Simulation summary

Calculations on the reaction Zr-O + NH3 → Zr-NH2 + H-O of one molecule with one Zr-O bond in amorphous ZrO2 network (lowest of all such bonds tested) with rev-vdW-DF2 on r²SCAN+rVV10 geometries (remark: barely checked against measurements; a learned potential made the glass; probably about 0.2 eV too low, to judge by coupled cluster on molecules; the search is unsure in glasses with a metal; the molecule may have easier ways to react; the attacked bond doesn't fully break) yield an E(TS) − E(free molecule) − E(empty glass) of 0.37 eV.
Calculations on an additional F atom in a-Ti37Al27C36 (in one cell, at the highest saddle of the easiest endless path, with nearby atoms Al 1.78, Ti 2.06, Al 2.21 Å away, without zero-point energy) with DFT-r2SCAN (remark: not checked against measurements; for H in metallic glasses such barriers are mostly above the measured ones; a learned potential made the glass) yield a permeation activation energy (per atom, referenced to gas-phase F2) of -2.55 eV.